Simulation summary

The boron-indium pair (B_Ga–In_Ga) in GaN (most stable geometry for each charge state) was studied in HSE06 (remark: not checked against measurements), where its ΔE_f (q = 0) at a hydrostatic volume change ΔV/V_0 = -1.5% equals -122 meV, its ΔE_f (q = 0) at a hydrostatic volume change ΔV/V_0 = +1.5% equals 116 meV, its change in defect formation energy at -2% biaxial strain in the (001) plane for charge state 0 equals -250 meV, its change in defect formation energy at +2% biaxial strain in the (001) plane for charge state 0 equals 211 meV, its ΔE_form (-1% strain, uniaxial stress ∥ [100], q = 0, most stable orientation) equals -46 meV and its ΔE_form (+1% strain, uniaxial stress ∥ [100], q = 0, most stable orientation) equals 28 meV. a Ga dangling bond (backed by three As) near the interface of Al2O3 on In0.5Ga0.5As(110) (1.2 Å into the In0.5Ga0.5As from interface 1, the upper (110) face of In0.5Ga0.5As against Al2O3, total charge 0, reaction: Ga• + H2 → Ga-H + H) was studied in HSE06 (remark: one path at one site in one model; the released atom ends up bonded, not free; not checked against measurements), where its ΔE‡ (forward) equals 0.69 eV. the cleavage by H₃PO₄ of the Si–N bond of Si(SiH₃)₃–NHSiH₃, a silicon-rich silicon nitride cluster, in aqueous medium (3 additional explicit water molecules, 1 M etchant, direct pathway without adduct formation) was studied in ωB97M-V/C-PCM//B3LYP-D4 (remark: this method missed its lab check; rough, as its top isn't a saddle; ωB97M-V's Si-N barriers are far below those from measured etch rates), where its free energy of activation ΔG_act (25 °C, max. rise from reactants or any prior minimum) equals 74.4 kJ mol⁻¹ and its log10 of the Eyring rate constant per bond (s⁻¹) at 25 °C and 1 M etchant equals -0.2. Within LAK on r2SCAN geometries, an H atom (neighbours In at 1.72 Å (which has 5 O); nearest O at 2.35 and 2.82 Å) at an O vacancy with one H 3.2 Å away (charge -1; as H on metal; the missing O was bonded to 2 In, 1 Ga and 1 Zn; the metals nearest to the vacant site are Ga at 1.5 Å, In at 1.9 Å, In at 2.1 Å, Ga at 3.7 Å and In at 3.8 Å) in In-Ga-Zn oxide (amorphous, 4:1:1 metal atomic ratio) (remark: such values missed their lab check, which had only other elements; a learned potential made the glass; it may ionize in a larger cell; metals trap two of the electrons, and in HSE06 such forms are almost never as stable as charge +1; includes a lasting rearrangement of the glass) is found to have a quadrupolar coupling C_Q(²H) of 0.069 MHz and an asymmetry parameter η of the electric field gradient tensor of 0.02. ferroelectric orthorhombic (Pca2_1) Hf₀.₅Zr₀.₅O₂(001) sandwiched between short-circuited Si-terminated CoSi₂(001) electrodes (8 cation planes thick, ordered alloy, fluorite-type CoSi2 strained to fit the film, abrupt single-domain model, polarization counted from cubic fluorite, with 1/2 N added for each outermost cation at its top interface) was studied in PBEsol with a finer k-mesh on r2SCAN+rVV10 geometries (remark: not checked against measurements; the electrode is strained by up to 5.1%), where its energy of the up-polarized state relative to the down-polarized state equals 0.58 J m⁻². Within r2SCAN on r2SCAN+rVV10 geometries, a Ti atom (in Cl3Ti; bonded to 3 Cl, and to 3 O of the surface) of the adsorbed product of the step O-H* + TiCl4 → O-TiCl3* + HCl on amorphous Ta2O5 with 4.7 OH per nm² (coverage 0.79 per nm²) (remark: one small patch, and a learned potential made the glass; the surface is metastable, as it has a lower form; the product may have lower forms; less sure, as electrons probably drifted into a level that the hole pulls down) is found to have a Bader charge of Ti with the core hole (hole charge included) of 1.91 e and a Bader electrons gained by the adsorbate upon core-hole creation (overestimates the charge transfer) of 0.55. Within r2SCAN+rVV10, a free-standing (-111) film of 6 cation layers cut from monoclinic (P21/c) ZrO2 (bare, doped with 1 Mg for Zr and 1 O vacancy per 44 Å² cell, dopants in the second cation layer) (remark: not checked against measurements; includes a move of the O vacancy to the surface) is found to have an average bond-vector distortion on doping, cation layer 1 counted from the dopant side of 0.81 Å, an average bond-vector distortion on doping, cation layer 2 counted from the dopant side of 0.34 Å, an average bond-vector distortion on doping, cation layer 3 counted from the dopant side of 0.15 Å, an average bond-vector distortion on doping, cation layer 4 counted from the dopant side of 0.08 Å, an average bond-vector distortion on doping, cation layer 5 counted from the dopant side of 0.04 Å and an average bond-vector distortion on doping, cation layer 6 counted from the dopant side of 0.03 Å. Within scalar-relativistic LDA, an isolated neutral Os–Tl atom pair (lowest electronic state found, relative to the separated-atom limit) (remark: not checked against measurements; lacks spin-orbit coupling, which matters here) is found to have a two-body interaction energy at 2 Å separation of 1.115 eV, a two-body interaction energy at 2.2 Å separation of -1.836 eV and a two-body interaction energy at 2.4 Å separation of -2.918 eV. Within RPBE, an individual Al atom on the (110) surface of Cu (remark: the same calculation in r2SCAN+rVV10 missed its lab check on barriers) is found to have an E_d (hopping, easiest direction) of 0.214 eV, a hopping barrier in the direction with the second-lowest diffusion barrier of 0.988 eV and an E_a for exchange with a surface atom of 0.179 eV. Within ωB97M-V/C-PCM//B3LYP-D4, the formation of SiF₃(OP(O)(OH)₂) and Al(OH)₃(H₂O) from SiF₃(OAl(OH)₂(H₂O)) and H₃PO₄ in water (un-ionized molecules at 1 M in pure water, without explicit solvation) (remark: checked against only a few measurements) is found to have a G(products) − G(reactants) at 25 °C of 53.5 kJ mol⁻¹. Within r2SCAN-D4//ωB97X-D3(BJ), the reactant complex of the gas-phase protonolysis Co(acac)2 + (CH₃)₂NNH₂ → Co(CH₃N(CH₃)NH)(acac) + Hacac (quartet; Hacac: acetylacetone (enol), acac: acetylacetonate) (remark: not checked against measurements) is found to have an enthalpy change from the free reactants at 298 K of -55.8 kJ mol⁻¹. Within G0W0@ωB97X-D3(BJ)//ωB97X-D3(BJ), gaseous CuI2 (name: copper diiodide) (remark: not checked against measurements) is found to have an electron binding energy of occupied level 13, numbered downward from the highest with degenerate levels taken together of 12.7 eV, an electron binding energy of occupied level 14, numbered downward from the highest with degenerate levels taken together of 13.0 eV, an electron binding energy of occupied level 15, numbered downward from the highest with degenerate levels taken together of 13.2 eV, an electron binding energy of occupied level 16, numbered downward from the highest with degenerate levels taken together of 21.0 eV and an electron binding energy of occupied level 17, numbered downward from the highest with degenerate levels taken together of 21.2 eV. the gas-phase abstraction Cu(P(CH3)3)(acac) + Cl → Cu(P(CH2)(CH3)2)(acac) + HCl (acac: acetylacetonate) was studied in ωB97M-V//ωB97X-D3(BJ), where its Eckart tunnelling correction κ for the highest-energy TS at 100 °C equals 1, its Eckart tunnelling correction κ for the highest-energy TS at 200 °C equals 1, its Eckart tunnelling correction κ for the highest-energy TS at 300 °C equals 1 and its Eckart tunnelling correction κ for the highest-energy TS at 400 °C equals 1. Within HSE06 on r2SCAN geometries, an O atom (bonded to 2 In and 1 Ga at 1.86 to 2.15 Å) in In-Ga-Zn oxide (amorphous, 2:3:1 metal atomic ratio) (quenched structure 6, no defects) (remark: such values missed their lab check; a learned potential made the glass) is found to have a ¹⁷O quadrupole coupling constant (C_Q) of 4.91 MHz. Within r2SCAN with HSE06 band edges, a gadolinium-on-aluminum substitution in ordered In₀.₂₅Al₀.₇₅P [P4̄3m, cubic] (ordered alloy, under the most favorable growth conditions for the defect, Δμ_Gd = -2.93 eV and Δμ_Al = -0.74 eV relative to the elemental phases) (remark: not converged with the cell's size; the defect may not keep this charge in a larger cell; the guest's 4f shell is frozen; not checked against measurements) is found to have an energy of formation for net charge +1 with the electron chemical potential at the VBM of 2.43 eV, an energy of formation for net charge -1 with the electron chemical potential at the VBM of 4.80 eV and an energy of formation for net charge -2 with the electron chemical potential at the VBM of 7.83 eV. Within DD-r2SCAN + one-dimensional multiphonon theory with HSE06 coupling, the fluorine-oxygen pair (Fᵢ–Oᵢ) in Si (total magnetic moment 1 μB for q = 0 and 0 μB for q = -1, metastable configuration at q = 0) (remark: one charge is never the lowest (negative U); from an extrapolated curve; near or past the s-wave limit, so it only shows fast capture; such values missed their lab check badly, and real capture can be far faster) is found to have a hole-capture cross section of the -1 charge state at 300 K, direct multiphonon process of 9e-13 cm². Pca2_1 Hf₀.₅Zr₀.₅O₂:(Al,Sc) with 3.12% Al and 3.12% Sc on the cation sublattice and 1.56% charge-compensating V_O on the O sublattice (zero stress, single Hf₁₅Zr₁₅AlScO₆₃ SQS cell, homogeneous polarization switching with polar and spacer layers interchanged) was studied in r2SCAN+rVV10 (remark: not checked against measurements; another path to the same state is lower), where its ferroelectric switching barrier equals 86.7 meV per formula unit. Within B2GP-PLYP-D3(BJ)//ωB97X-D3(BJ), the gas-phase dissociative ionization e⁻ + MoO2H(iPr-amd) → MoO2(iPr-amd)⁺ + H + 2 e⁻ (iPr-amd: N,N'-diisopropylacetamidinato) (remark: not checked against measurements) is found to have a thermochemical threshold at 0 K of 9.31 eV. A C atom (bonded to 3 H and N; one of 10 alike) of intact adsorbed Ta(NMe2)5 on a-HfO₂ functionalized with OH at 6.7 groups/nm² (θ = 0.84 nm⁻²) was studied in HSE06 ΔSCF on r2SCAN+rVV10 geometries (remark: not checked against measurements; one small patch, and a learned potential made the glass; a bond of the surface opens), where its C 1s core-level shift vs. C bonded to 3 H and N in gas-phase Ta(NMe2)5 equals -0.61 eV. Within r2SCAN on r2SCAN+rVV10 geometries, intact adsorbed TaCl5 on Si₀.₅Ge₀.₅(100)-2×1 with 1 ML of H (one on every dimer atom) (θ = 0.82 nm⁻²) (remark: one random arrangement of the alloy) is found to have an adsorption-induced vacuum level shift ΔE_vac (relative to the surface without adsorbate) of 0.45 eV. Within HSE06 on r2SCAN geometries, an O atom (bonded to 2 Ga and 1 Zn at 1.80 to 2.11 Å) in amorphous Ga-Zn-O with Ga:Zn = 5:1 (quenched structure 7, no defects) (remark: such values missed their lab check; a learned potential made the glass) is found to have a ¹⁷O quadrupole coupling constant (C_Q) of 4.83 MHz. Within PBEsol, NbN [Fm-3m] (under a constant hydrostatic tension of 2 GPa, in tension along [111], other stresses relaxed, stress and strain counted from the hydrostatic state) (remark: in r2SCAN the structure is unstable, or nearly so, even before it's strained) is found to have a true tensile stress at 12.5% strain of 21.5 GPa, a true tensile stress at 15% strain of 26.4 GPa, a true tensile stress at 17.5% strain of 33.2 GPa, a true tensile stress at 20% strain of 40.7 GPa, a true tensile stress at 22.5% strain of 48.6 GPa and a true tensile stress at 25% strain of 56.5 GPa. CF₂C(O)CC(CF₃)O* → CF₃C(O)CC(CF)O* + F* on Rh(100) was studied in optB88-vdW//rev-vdW-DF2 (remark: the same calculation in rev-vdW-DF2 missed its lab check), where its activation energy (E_a) relative to the adsorbed reactant state equals 0.44 eV. an O vacancy near the interface of Al2O3 on GaN(0001) (4.8 Å into the amorphous Al2O3 from interface 1, the Ga face, (0001), of GaN against Al2O3) was studied in HSE06 (remark: one site in one model; shallow levels aren't counted; a lower state of another sort isn't counted; a lower structure may be missing), where its most stable defect charge state with the Fermi energy at the valence-band maximum of GaN equals 2 e and its stable charge state for the Fermi level at the GaN conduction band minimum equals 0.00 e. Within r2SCAN with a full core hole, an O atom (neighbours Zn at 2.00 Å (which has 4 O), Zn at 2.02 Å (4 O), Zn at 2.07 Å (4 O), In at 2.12 Å (4 O); 2.32 Å from the defect) at an O vacancy (charge +2; the missing O was bonded to 2 In and 1 Zn; nearest metals Zn at 2.1 Å, In at 2.4 Å, In at 2.8 Å, Zn at 3.1 Å and Zn at 3.1 Å) in amorphous In-Ga-Zn oxide (In:Ga:Zn = 2:1:3) (remark: such values missed their lab check; a learned potential made the glass; includes a lasting rearrangement of the glass) is found to have an O K-edge absorption onset shift relative to the same atom without the defect of 0.27 eV and an O K-edge XANES centroid shift (same atom, with defect minus without) of -0.32 eV. Within r2SCAN, a Zn atom (bonded to 4 O; 3.14 Å from the defect) at an O vacancy holding two H (charge +2; as one H on metal and a hydroxyl; the missing O was bonded to 4 Zn; nearest metals Zn at 1.9 Å, Zn at 2.0 Å, Zn at 2.2 Å, Zn at 2.4 Å and Zn at 2.7 Å) in amorphous In-Zn-O with In:Zn = 1:5 (remark: not checked against measurements; a learned potential made the glass; without the cell's charged background, about 0.2 eV higher per unit of positive charge; with the core hole its sign may differ) is found to have an initial-state zinc 1s core-electron binding energy minus its mean value in the film without defects of 0.00 eV and an initial-state Zn 1s core-level binding energy shift relative to the same atom in the defect-free structure of -0.08 eV. Within r2SCAN with HSE06 band edges, a selenium-on-oxygen substitution in zircon-type HfSiO₄ (remark: such peaks were too low in GaN) is found to have an emission peak energy for radiative electron capture in charge state +1 of 4.18 eV. cyclo[CH₂CH₂CH₂CH₂CH₂CH₂CH₂CH₂] adsorbed on Al/Cu-terminated η2-CuAl(001) (axes b < c < a) was studied in optB88-vdW//rev-vdW-DF2 (remark: the same calculation in rev-vdW-DF2 missed its lab check on binding energies), where its Gibbs adsorption energy within the harmonic approximation at 200 °C and 10 Pa equals 0.49 eV, its Gibbs adsorption energy within the harmonic approximation at 300 °C and 10 Pa equals 0.74 eV and its Gibbs adsorption energy within the harmonic approximation at 400 °C and 10 Pa equals 0.98 eV. a shorted capacitor of tetragonal (P4mm) PbTiO3 (001) between Cu(001) electrodes (17 cation planes thick, ending in TiO2, fcc Cu strained to fit the film, abrupt single-domain model, at the interface that the polarization points away from) was studied in r2SCAN+rVV10 (remark: not checked against measurements; the electrode is strained by up to 8.7%), where its areal number density of film O to electrode Cu contacts equals 13.3 per nm², its min. contact length (film O to electrode Cu) equals 1.94 Å, its average O(film)–Cu(electrode) contact distance equals 1.94 Å, its areal number density of film Ti to electrode Cu contacts equals 26.6 per nm², its min. contact length (film Ti to electrode Cu) equals 2.95 Å and its average Ti(film)–Cu(electrode) contact distance equals 2.95 Å. Decohesion between adjacent (111) planes in InP [F4̄3m, cubic] (split across an interplanar gap of 2.56 Å, exposing indium on one face and phosphorus on the opposite face) was studied in r2SCAN+rVV10 on r2SCAN geometries (remark: not checked against measurements; may depend on the slab's thickness), where its relaxed work of separation W_sep in the 1×1 surface cell (both surfaces combined) equals 2.82 J m⁻² and its ideal work of separation W_sep to create two unrelaxed surfaces equals 2.85 J m⁻². Within rev-vdW-DF2, the band of the N-H stretch of hydrogen-bonded NH bonded to two Si (one mode per cell) at the reacting site after the step N-H* + SiPh(OMe)3 → N-SiPh(OMe)2* + MeOH on (0001) surface of β-Si₃N₄ bearing 6.0 NH₂ and 6.0 NH per square nanometer (1.5 nm² per periodic cell) (remark: the product may have lower forms) is found to have a bond length averaged over the stretching bonds of 1.041 Å. the fourth transition state in the aqueous cleavage of the Si-As bond of SiF3-AsH2 (a cluster model of arsenic-doped silicon) by OH⁻ (3 further explicit waters, etchant at 1 mol/L, associative path; at this point: H transfer) was studied in B3LYP-D4/C-PCM, where its Si-As bond distance (bond to the leaving group) equals 4.466 Å and its magnitude of the imaginary vibrational frequency equals 434 cm⁻¹.